Calculated properties

amorphous Al₂O₃ surface with OH at an areal density of 7.2 nm⁻², surface Al atom (bonded to 5 O, and to F of the adsorbate; 1.9 Å below the adsorbate-free surface's top heavy atom) beside intact adsorbed TiF4, coverage 0.90 per nm² / HSE06 ΔSCF on r2SCAN+rVV10 geometries (remark: its lab check passed, but had no case like this; one small patch, and a learned potential made the glass; the surface is metastable, as it has a lower form; partly dissociated, with a bond stretched by over 18%; its calibration, in a metal, may not carry over; a bond of the surface opens) / Al 2p3/2 core-electron binding energy (CEBE) from the adsorbate-free substrate's vacuum level on a scale anchored to one measured line 79.72 eV
baddeleyite-type hafnia, Fᵢ–F_{O} complex, in its lowest form at each charge / HSE06 hybrid DFT (remark: not checked against measurements) / change in defect formation energy at -1.5% volumetric strain under hydrostatic deformation, charge state 0 20 meV / change in defect formation energy at +1.5% volumetric strain under hydrostatic deformation, charge state 0 -16 meV / change in defect formation energy at -2% biaxial strain in the (001) plane for charge state 0 -39 meV / change in defect formation energy at +2% biaxial strain in the (001) plane for charge state 0 -26 meV / change in defect formation energy at -1% strain under uniaxial stress along [100], charge state 0 -42 meV / change in defect formation energy at +1% strain under uniaxial stress along [100], charge state 0 29 meV